Simulation summary

Compound, Case, Functional, Result
Sn-doped polar orthorhombic Hf₀.₅Zr₀.₅O₂ (Pca2₁) with Sn on 6.25% of cation sites, "(001) film, εxx = εyy = -2%, single SQS cell (Hf₁₅Zr₁₅Sn₂O₆₄)", r2SCAN+rVV10, average transverse effective charge Z*T of Sn 4.60 e; average transverse effective charge Z*T of Hf 5.23 e; average transverse effective charge Z*T of Zr 5.33 e; average transverse effective charge Z*T of O -2.62 e
Sn-doped polar orthorhombic HfO₂ (Pca2₁) with Sn on 6.25% of cation sites, "(111) film, εxx = εyy = 0%, single SQS cell (Hf₃₀Sn₂O₆₄)", r2SCAN+rVV10, average transverse effective charge Z*T of Sn 4.55 e; average transverse effective charge Z*T of Hf 5.19 e; average transverse effective charge Z*T of O -2.58 e